Simulation summary

* OOH adsorbed on Ru(0001) precovered with 2.9 PF3 per nm², 1.02 nm² cell: rev-vdW-DF2 (remark: this method missed its lab check on clean surfaces; an adsorbed state may be short-lived; a bond is so stretched that an adsorbate may be little more than its pieces; includes a transfer of charge that depends on the cell, and is probably overstated) change in adsorption energy relative to the clean surface (positive = weaker binding) -0.03 eV
* CH3OH adsorbate on the Mo(321) slab with a pre-existing adlayer of 2.4 Cp rings/nm², 1.67 nm² cell: rev-vdW-DF2 (remark: this method missed its lab check on clean surfaces; the layer has a lower arrangement that the search missed; the clean surface's cell may differ in width) change in adsorption energy relative to the clean surface (positive = weaker binding) 0.40 eV